Computed values

Compound; Symmetry; Method; Lowest zone-center optical phonon frequency (negative if imaginary) [cm⁻¹]
tetragonal CoFe2Ni; I-4m2, No. 119; MACE-MPA-0 (machine-learned potential); 158.3
orthorhombic AuCuSn2; Pnnm, No. 58; MACE-MPA-0 (machine-learned potential); 25.05
tetragonal ordered ZnS0.8Te0.2; I-4m2, No. 119; PET-OMat-S (machine-learned potential); 47.55
monoclinic GeSb2SnTe5; Cm, No. 8; DFT (PBE); -46.02
orthorhombic ordered Mg0.8Zn0.2O; Immm, No. 71; DFT (PBEsol); 136.7
In3GaSe3S; Cm; PET-OMat-S+D3(BJ) (machine-learned potential); 43.32
tetragonal C5TaZr4; I4/mmm, No. 139; DFT (PBEsol); 111.0
rhombohedral Al3Cu4; R-3m, No. 166; MACE-MPA-0 (machine-learned potential); 52.92